DFT (LDA) gives Ti3Se4(0001) [No. 176] (d_slab = 8.9 Å) (remark: doubtful: it includes the strain energy of another functional's geometry) an E_surf of 1.07 J/m^2.
PW91 predicts that CdZnTe2(110) [No. 122] (d_slab = 4.5 Å) (remark: doubtful: it includes the strain energy of another functional's geometry) has an E_surf of 0.17 J/m^2.
revPBE gives TaIrSi2(010) [No. 31] (d_slab = 11.2 Å) (remark: doubtful: it includes the strain energy of another functional's geometry) an E_surf of 1.66 J/m^2.
DFT (LDA) predicts that the (100) surface of CaPd2Ge2 [I4/mmm] (4.3 Å film) (remark: doubtful: it includes the strain energy of another functional's geometry) has an E_surf of 1.17 J/m^2.